Calculated properties

Formula & System & Theory & Remark & Result \\
\hline
crystalline germanium (Fd-3m) with 6.8×10²⁰ cm⁻³ of cadmium impurities occupying 1.56% of the lattice sites & periodically repeated neutral dopants, lattice constants fixed at the undoped r2SCAN values, no SOC, L-point conduction band edge & LAK on r²SCAN geometries & the same calculation in HSE06 missed its lab check & optical band gap widening of the undoped host with the same number of holes in the rigid-band model 0.877 eV; rigid-band optical mass of the undoped host at the same hole density 0.327 m_0; unscreened ħω_p (undoped host, rigid bands, same hole concentration) 2.40 eV \\
Zn2SnO4 (P4122) with 12.5% of the Sn sites occupied by W (1.5×10²¹ cm⁻³) & periodic dopants in the neutral charge state, lattice vectors of the r2SCAN-relaxed undoped host, spin-orbit effects omitted & r²SCAN & the same calculation in HSE06 missed its lab check; dopant states pin the Fermi level, so the carrier count is an estimate & BM shift (undoped host, RBA, same electron density n) 0.583 eV; electron effective mass from the plasma frequency (undoped host, rigid bands, same n) 0.333 m_0; bare plasma frequency ωp of the pristine host under rigid-band n-type doping to the same carrier density 1.13 eV \\
F-43m phase of GaSb with Cd-for-Ga substitution at 6.25% of the Ga positions (doping level 1.1×10²¹ cm⁻³) & without spin-orbit coupling, r2SCAN+rVV10 cell size and shape kept as before doping, periodically spaced neutral dopants & r²SCAN & the same calculation in HSE06 missed its lab check & optical band gap widening of the undoped host with the same number of holes in the rigid-band model 0.711 eV; rigid-band optical mass of the undoped host at the same hole density 0.348 m_0; unscreened ħω_p (undoped host, rigid bands, same hole concentration) 2.09 eV \\
wurtzite CdS (P63mc) with Al on 2.78% of the Cd sites (5.5×10²⁰ cm⁻³) & periodic array of neutral dopants, at the undoped r2SCAN+rVV10 lattice, no spin-orbit coupling & TASK on r²SCAN geometries & the same calculation in HSE06 missed its lab check & BM shift (undoped host, RBA, same electron density n) 0.967 eV; electron effective mass from the plasma frequency (undoped host, rigid bands, same n) 0.396 m_0; bare plasma frequency ωp of the pristine host under rigid-band n-type doping to the same carrier density 1.39 eV \\
ZnSe (F-43m) with I on 1.56% of the Se sites (3.4×10²⁰ cm⁻³) & periodic array of neutral dopants, at the undoped r2SCAN lattice, no spin-orbit coupling & TASK on r²SCAN geometries & the same calculation in HSE06 missed its lab check & BM shift (undoped host, RBA, same electron density n) 0.845 eV; electron effective mass from the plasma frequency (undoped host, rigid bands, same n) 0.321 m_0; bare plasma frequency ωp of the pristine host under rigid-band n-type doping to the same carrier density 1.22 eV \\
GaAlAs2 (P-4m2) with Zn on 12.5% of the Al sites (1.4×10²¹ cm⁻³) & ordered alloy, periodic array of neutral dopants, at the undoped r2SCAN lattice, no spin-orbit coupling & HSE06 on r²SCAN geometries & this method missed its lab check & increase in the optical gap ΔEg,opt 0.250 eV; hole optical mass 0.485 m_0; unscreened plasma frequency 1.97 eV \\
Fd-3m germanium host with beryllium impurities at 3.12% occupancy of the Ge site (1.4×10²¹ cm⁻³) & periodically repeated neutral dopants, lattice constants fixed at the undoped r2SCAN values, no SOC, L-point conduction band edge & LAK on r²SCAN geometries & the same calculation in HSE06 missed its lab check & optical band gap widening of the undoped host with the same number of holes in the rigid-band model 1.239 eV; rigid-band optical mass of the undoped host at the same hole density 0.372 m_0; unscreened ħω_p (undoped host, rigid bands, same hole concentration) 3.18 eV \\
wurtzite CdS (P63mc) with I on 6.25% of the S sites (1.2×10²¹ cm⁻³) & periodic array of neutral dopants, at the undoped r2SCAN+rVV10 lattice, no spin-orbit coupling & r²SCAN & the same calculation in HSE06 missed its lab check & BM shift (undoped host, RBA, same electron density n) 1.576 eV; electron effective mass from the plasma frequency (undoped host, rigid bands, same n) 0.508 m_0; bare plasma frequency ωp of the pristine host under rigid-band n-type doping to the same carrier density 1.84 eV \\
Zn2SnO4 (P4122) with Sb on 6.25% of the Zn sites (1.5×10²¹ cm⁻³) & periodic array of neutral dopants, site beside 4 O, at the undoped r2SCAN lattice, site symmetry 2, no spin-orbit coupling & LAK on r²SCAN geometries & the same calculation in HSE06 missed its lab check & BM shift (undoped host, RBA, same electron density n) 1.357 eV; electron effective mass from the plasma frequency (undoped host, rigid bands, same n) 0.466 m_0; bare plasma frequency ωp of the pristine host under rigid-band n-type doping to the same carrier density 2.14 eV \\
Hf-doped GaN (P63mc, 6.25% of Ga sites substituted, 2.7×10²¹ cm⁻³) & periodic dopants in the neutral charge state, lattice vectors of the r2SCAN-relaxed undoped host, spin-orbit effects omitted & r²SCAN & the same calculation in HSE06 missed its lab check & BM shift (undoped host, RBA, same electron density n) 2.209 eV; electron effective mass from the plasma frequency (undoped host, rigid bands, same n) 0.638 m_0; bare plasma frequency ωp of the pristine host under rigid-band n-type doping to the same carrier density 2.44 eV \\
Zn2SnO4 (P4122) with 6.25% of the Zn sites occupied by Ce (1.5×10²¹ cm⁻³) & neutral dopant in a periodic supercell, site coordinated by 4 O, undoped r2SCAN lattice parameters, site symmetry 2, without SOC & r²SCAN & the same calculation in HSE06 missed its lab check & BM shift (undoped host, RBA, same electron density n) 1.375 eV; electron effective mass from the plasma frequency (undoped host, rigid bands, same n) 0.471 m_0; bare plasma frequency ωp of the pristine host under rigid-band n-type doping to the same carrier density 2.13 eV \\